Computed values

Al3NAs2 [I-4m2]; PBE; cell volume per atom: 18.2 Å3/atom
Al2Cu9Ni [P-3m1], at 2.5 GPa; PBEsol; cell volume per atom: 11.5 Å3/atom